crystal & symmetry & system & functional & result & measured \\
\hline
Zn₅Mg₃O₈ & C2 & - & rigid-ion Morse (force field) & volume 12.3 Å³ per atom & - \\
ZrHf₃CN₃ & I4mm & - & GGA-PBE & density of states within about 0.2 eV of the Fermi level 0.271 states/eV per atom & - \\
NiTi₇Si₈ & Cm & ε_biax = +0.8% in the (100) plane & GGA-PBEsol & lattice constant a 9.883 Å; lattice constant b 7.290 Å; lattice constant c 8.132 Å; density 4.452 g/cm³; mean distance to the nearest neighbour 2.456 Å; shortest distance from Si to its first shell of neighbours 2.380 Å & - \\
Zn₂SSe & Cm & - & PET-MAD-S 1.6 (machine-learned potential) & volume 21.2 Å³ per atom & - \\
2H-InAs & - & - & PET-OMat-S+D3(BJ) (machine-learned potential) & shear modulus (Hill average) 24.62 GPa; Young's modulus (Hill average) 63.91 GPa; elastic constant C11 87.19 GPa; elastic constant C12 40.80 GPa; elastic constant C13 28.16 GPa; elastic constant C33 105.5 GPa & InAs (F-43m): Young's modulus 74 GPa; InAs (zincblende, F-43m): shear modulus 31.4 GPa (isotropic polycrystal average) \\
SnZnO₂ & Imma & - & r²SCAN & longest distance from Sn to its first shell of neighbours 2.216 Å & - \\
SnIn₂Cu₉ & P3̄m1 & - & GGA-PBEsol & density of states within about 0.4 eV of the Fermi level 0.277 states/eV per atom & - \\
VSbO5 & Amm2 & +6.75% shear strain between [001] and [010] & GW (G0W0@PBE) & calculated band gap 2.04 eV & - \\
AlGa₂In₃N₆ & Cm & - & GGA-PBE & hole mass (harmonic mean over directions) 0.287 m_e & - \\
MoHfSr₃O₇ & I4mm & - & WC & net moment 0.00 μB per atom & - \\
GaTlS₂ & - & two-dimensional (2D) nanosheet, biaxial strain ε_∥ = -1% & GGA-PBEsol & calculated smallest direct gap 1.198 eV & - \\
NbTaCN & R3m & - & GGA-PBE & energy of formation -0.84 eV per atom & - \\
Fe2Pt3PdNi2 & Pmm2 & -2.4% uniaxial strain along [001] & GGA-PBEsol & longest distance from Pd to its first shell of neighbours 2.728 Å; mean transverse strain 0.956 % & - \\
Ni₃La & R3̄m & uniaxial strain ∥ [11̄00]: +2% & GGA-PBEsol & mean transverse strain -0.696 % & - \\
TiNaKO₃ & C2/c & uniaxial strain ∥ [010]: +1.5% & GGA-PBEsol & lattice constant a 5.739 Å; lattice constant b 11.15 Å; lattice constant c 5.426 Å; density 3.049 g/cm³; mean distance to the nearest neighbour 2.072 Å; shortest distance from Na to its first shell of neighbours 2.310 Å & - \\
Cd4Se3S & P-43m & - & Stillinger-Weber (force field) & volume 26.9 Å³ per atom & - \\